Simulation summary

amorphous Si3N4 with surface densities of 4.3 NH2 and 4.3 NH per nm², reaction N-H* + Ru(EtCp)2 → N-Ru(EtCp)* + EtCpH (Ru(EtCp)2 = bis(ethylcyclopentadienyl)ruthenium) at a full inhibitor layer of benzotriazole (bound by benzotriazole + NH2* → C6H4N3* + NH3; 3.4 per nm²), less one molecule per cell,, 1.16 nm² surface unit cell
functional: r²SCAN+rVV10
remark: one patch of a glass that a learned potential made; the slab has a lower form
Bader charge on the reacting N atom in the transition state: -1.65 e
Bader charge on the reacting H atom in the transition state: 0.32 e
Bader charge on the reacting Ru atom in the transition state: 0.80 e
Bader charge on the reacting C atom in the transition state: -0.16 e